DFT results

Within WC, SrSn2P2 (P-3m1) is found to have a N(E) within ~0.2 eV of EF of 0.478 states/eV per atom.

AgAl3 (Pm-3m) was studied in r2SCAN, where its N(E) within ~0.2 eV of EF equals 0.326 states/eV per atom and its average band velocity magnitude at EF equals 13.49 10⁵ m/s.

B2 ScAg (Pm-3m) was studied in LDA, where its N(E) within ~0.2 eV of EF equals 0.826 states/eV per atom, its average band velocity magnitude at EF equals 4.454 10⁵ m/s, its orientationally averaged unscreened plasma frequency equals 5.036 eV and its (ρλ)_avg over directions equals 10.20 10⁻¹⁶ Ω m².

Within LAK, LaIr2Si2 (I4/mmm) is found to have a N(E) within ~0.2 eV of EF of 0.329 states/eV per atom.

Within PBE, TiH2 (I4/mmm) (on the lattice of ZrH2) is found to have a N(E) within ~0.2 eV of EF of 0.426 states/eV per atom and an average band velocity magnitude at EF of 2.223 10⁵ m/s.

Within r2SCAN, HfRuPdSi2 (I-4m2) (with the lattice vectors of HfRuNiSi2) is found to have a N(E) within ~0.2 eV of EF of 0.338 states/eV per atom, an orientationally averaged unscreened plasma frequency of 5.424 eV, a bare in-plane plasma frequency ωp,ab of 4.632 eV, an unscreened plasma frequency along c of 6.734 eV, a (ρλ)_avg over directions of 11.85 10⁻¹⁶ Ω m² and a basal-plane ρλ of 15.33 10⁻¹⁶ Ω m².

NbC (Fm-3m) (on the lattice of VC) was studied in PBEsol+SOC, where its N(E) within ~0.2 eV of EF equals 0.285 states/eV per atom and its average band velocity magnitude at EF equals 9.575 10⁵ m/s.

TaCo3 (Pm-3m) (with the lattice vectors of TaIr3) was studied in r2SCAN, where its N(E) within ~0.2 eV of EF equals 1.700 states/eV per atom, its average band velocity magnitude at EF equals 2.028 10⁵ m/s, its spin polarization around the Fermi energy equals -5.19 % and its largest local spin magnetic moment μ_spin equals 1.614 Bohr magnetons.